Calculated properties

Compound & Space group & Functional & Remark & ΔE$_{mix}$ vs. Amm2 In$_{3}$GaPSb$_{3}$ and Amm2 Al$_{3}$GaPSb$_{3}$ [meV per atom] \\
\hline
Al$_{2}$InGaPSb$_{3}$ & Amm2, no. 38 & rev-vdW-DF2 & doubtful: it includes the strain energy of another functional's geometry & 18.44 \\
GaIn$_{2}$AlPSb$_{3}$ & Pm & HSE06 hybrid DFT & - & 17.45 \\